Task: estimate the DFT-r2SCAN result for a random fcc Cu0.917Mg0.083 alloy.
Answer: mean Bader charge of Cu -0.14 e and mean Bader charge of Mg 1.58 e

Q: What does CCSD(T)//ωB97X-D3(BJ) give for the gas-phase dissociative ionization e⁻ + AlH2(NHtBu) → AlH2 + NHtBu⁺ (rearranged) + 2 e⁻ (remark: not checked against measurements)?
A: The thermodynamic threshold (T = 0 K) is 9.45 eV.

Q: What does vdW-DF2 give for SiMe3(NHSiMe3) adsorbed on bare cubic TaN(100), distorted (coverage 0.65 per nm², intact) (remark: the same calculation in r2SCAN+rVV10 missed its lab check; the thin slab distorts; the surface is metastable, as it has a lower form; at best metastable, as a reacted form is lower in r2SCAN+rVV10)?
A: The adsorbate binding energy Eb (more negative = stronger binding) is -0.62 eV.

Task: estimate the PBE0-D3(BJ)/SMD//B3LYP-D4 result for aqueous Ga–N hydrolysis (cluster: Ga(OH)2(H2O)-NHGa(OH)2(H2O), model for: GaN, reagent: H2O, assisting species: NH3) (hydrolysis in 1 M etchant with 3 extra explicit solvent waters) (remark: this method missed its lab check; includes the metal's uptake of water; the metal may hold too few waters; forms with a further bridge, which can be much lower, were left out).
Answer: relative Gibbs energy of the pre-reactive complex (25 °C, separated reactants as zero) -33.1 kJ mol⁻¹, ΔGTS relative to the free reactants for Ga–N bond scission at 25 °C 34.4 kJ mol⁻¹ and ΔG(separated reactants → product complex) at 25 °C -41.6 kJ mol⁻¹

Q: What does harmonic transition-state theory on rev-vdW-DF2 give for CH3C* dissociation into CH3* and C* on Rh(111) (remark: this method missed its lab check on barriers)?
A: The log10 of the forward rate constant in s⁻¹ at 200 °C is -4.1, the log10 of the forward rate constant in s⁻¹ at 300 °C is -1.0, the log10 of the forward rate constant in s⁻¹ at 400 °C is 1.1 and the common logarithm of the rate constant of the back reaction in s⁻¹ per site, at 300 °C and unit coverages is 6.0.

Q: What does DFT-r2SCAN give for rhombohedral InGaZnO4 (R3m) with Ti substituting for 25% of the Zn (3.1×10²¹ dopants per cm³) (ordered uncharged dopants in a crystal with separate gallium and zinc layers, r2SCAN-optimized lattice of the undoped material, spin-orbit effects ignored) (remark: not checked against measurements; dopant states pin the Fermi level, so the carrier count is an estimate; the valence band edge is ill-defined)?
A: The shift on doping of the fourth-lowest level into which the valence band edge splits (majority spin) is -0.445 eV, the spectral weight of the fourth-lowest level into which the valence band edge splits (majority spin) is 37 %, the shift on doping of the fifth-lowest level into which the valence band edge splits (majority spin) is 5.134 eV and the spectral weight of the fifth-lowest level into which the valence band edge splits (majority spin) is 19 %.

Task: estimate the r²SCAN ΔSCF on r²SCAN+rVV10 geometries result for a B atom (bonded to 3 H, and to N of the surface) of intact adsorbed BH3 on β-Si3N4(0001) with 6.0 NH2 and 6.0 NH per nm² (coverage 0.67 per nm²) (remark: its lab check passed, but had no case like this).
Answer: B 1s binding energy (referenced to the vacuum level of the adsorbate-free surface, calibrated to one measured line) 192.01 eV

Q: What does ωB97M-V without VV10//ωB97X-D3(BJ) give for gaseous TiF4(AsH3) (name: (arsine)tetrafluorotitanium) (remark: not checked against measurements)?
A: The α_iso (static, electronic) is 10.1 Å³.

Task: estimate the DFT-r2SCAN result for polar Pca2₁ Hf0.5Zr0.5O2 containing Zn on 3.12% of cation sites together with compensating O-site vacancies on 1.56% of O sites ((111) epitaxial film, 0% biaxial strain, alloy modeled by one Zr16Hf15ZnO63 SQS) (remark: not checked against measurements).
Answer: unit-cell dimension a 5.265 angstrom, lattice parameter b 5.054 angstrom and unit-cell dimension along the c axis 5.088 angstrom

Task: estimate the harmonic transition-state theory on RPBE//rev-vdW-DF2 result for the reaction Si2H6* → SiH3SiH2* + H* on Si-terminated CoSi2(111) precovered with 6.3 CH2CHCH2 per nm² (A = 1.12 nm²) (remark: the surface itself rearranges; the search may have missed a lower arrangement of the layer; the barrier may be too low, as DFT didn't follow the whole path; a lower path may have been missed; the reactant is unbound in this method, so this means little).
Answer: log10 of the forward rate constant in s⁻¹ at 200 °C -16.5, log10 of the forward rate constant in s⁻¹ at 300 °C -11.7 and log10 of the forward rate constant in s⁻¹ at 400 °C -8.4

Task: estimate the PW6B95-D3(BJ)//ωB97X-D3(BJ) result for the exchange reaction WCl6(g) + SiH(CH3)3(g) → WHCl5(g) + SiCl(CH3)3(g) (remark: not checked against measurements).
Answer: enthalpy of reaction at 298 K -26.4 kJ mol⁻¹

Task: estimate the DFT-r2SCAN result for an O atom (neighbours Zn at 2.01 Å (which has 5 O), In at 2.11 Å (5 O), In at 2.12 Å (5 O), Ga at 2.15 Å (5 O); 2.77 Å from the defect) at an O vacancy (charge +2; the missing O was bonded to 2 In and 1 Ga; nearest metals In at 2.3 Å, In at 2.3 Å, Ga at 2.4 Å, Zn at 2.6 Å and Zn at 3.4 Å) in amorphous 4:2:3 indium-gallium-zinc oxide (remark: not checked against measurements; a learned potential made the glass; without the cell's charged background, about 0.2 eV higher per unit of positive charge; with the core hole its sign may differ).
Answer: initial-state O 1s core-level binding energy shift relative to the O average in the defect-free film 0.43 eV and defect-induced initial-state shift in the O 1s binding energy of the same atom 0.58 eV

Q: What does LAK on r²SCAN geometries give for an O atom (bonded to 2 In and 2 Zn at 2.01 to 2.26 Å) in In-Zn-O in the amorphous phase (In:Zn at. ratio 1:1) (melt-quench model no. 2, without defects) (remark: such values missed their lab check; a learned potential made the glass)?
A: The C_Q (e²qQ/h) of ¹⁷O is 3.23 MHz.

Task: estimate the scalar-relativistic LDA result for the isolated neutral Ni–La diatomic system (ΔE = E_pair − ΣE_atom, lowest electronic state identified) (remark: not checked against measurements).
Answer: E_int at R = 0.7 Å 693.3 eV, E_int at R = 0.8 Å 403.8 eV, E_int at R = 0.9 Å 233.6 eV, E_int at R = 1 Å 135.6 eV, E_int at R = 1.1 Å 79.27 eV and E_int at R = 1.2 Å 46.05 eV

Q: What does DFT-r2SCAN give for substitutional N at the O site in amorphous InGaZnO4 (O site originally coordinated by three In at 2.05, 2.06 and 2.12 Å, Fermi level at the CBM, relative to ½N2 and ½O2) (remark: a learned potential made the glass; not checked against measurements, and a related check on crystals missed; a single hole may be bound too weakly; one site in one model)?
A: The E_f (q = 0) is 4.62 eV.

Task: estimate the RPBE//rev-vdW-DF2 result for the reaction (Cp)* → CHCHCHCHCH* on N/Ti-terminated TiN(100) (remark: not checked against measurements).
Answer: reaction energy for separately adsorbed reactants and products 2.05 eV